First-principles data

1. RbFeCO6Se (R3): r2SCAN+U+rVV10 magnetic moment per atom 0.00 μ_B/atom
2. Sn4Cu4Pr3 (Immm): r²SCAN (remark: 4f moments left out) magnetic moment per atom 0.00 μ_B/atom
3. Mn2Co3Si (Cmmm): r²SCAN magnetic moment per atom 1.52 μ_B/atom
4. BaAl3Ge (P4/mmm): r²SCAN magnetic moment per atom 0.00 μ_B/atom
5. Sc12Co2RuSnSi2 (Immm): r²SCAN (remark: the magnetic order is undecided) magnetic moment per atom 0.00 μ_B/atom
6. Ti3W4C7 (R-3m): r²SCAN magnetic moment per atom 0.00 μ_B/atom
7. LiMg7Hg23BS32 (Cm): HSEsol magnetic moment per atom 0.00 μ_B/atom
8. KLaTiOF6 (P21): r²SCAN magnetic moment per atom 0.00 μ_B/atom
9. TiV2N3 (P-3m1): r²SCAN magnetic moment per atom 0.00 μ_B/atom
10. W11Cu21Se4S40 (P1): r²SCAN (remark: the magnetic order is undecided) magnetic moment per atom 0.01 μ_B/atom
11. InZn4 (Cmcm): r²SCAN magnetic moment per atom 0.00 μ_B/atom
12. Al3AuCa3Ge2 (P-62m): r2SCAN+rVV10 magnetic moment per atom 0.00 μ_B/atom
13. CuAcO3 (Pm-3m): r2SCAN+U magnetic moment per atom 0.00 μ_B/atom
14. GaCa3NaSb2Te2 (P2_1/c): r²SCAN magnetic moment per atom 0.00 μ_B/atom
15. Ga2SiO5 (Pnma): r²SCAN magnetic moment per atom 0.00 μ_B/atom
16. MoTeO6 (P321): r2SCAN+U magnetic moment per atom 0.00 μ_B/atom
17. Sn2Ni21B6 (Fm-3m): r²SCAN magnetic moment per atom 0.05 μ_B/atom
18. KGd3S4F2 (P-3m1): r2SCAN+rVV10 (remark: the magnetic order is undecided) magnetic moment per atom 2.10 μ_B/atom
19. AuTi2N (P4/nmm): r²SCAN (remark: the magnetic order is undecided) magnetic moment per atom 0.10 μ_B/atom
20. AgNdTe2 (P-42_1m): r2SCAN+rVV10 (remark: 4f moments left out) magnetic moment per atom 0.00 μ_B/atom
21. Sn2WO5 (Cmcm): GGA-PBEsol magnetic moment per atom 0.00 μ_B/atom
22. TiRbTe2 (R-3m): r2SCAN+rVV10 (remark: the magnetic order is undecided) magnetic moment per atom 0.25 μ_B/atom
23. NbZr4C5 (I4/m): r²SCAN magnetic moment per atom 0.00 μ_B/atom
24. CoW2VB3 (Cmcm): r²SCAN magnetic moment per atom 0.00 μ_B/atom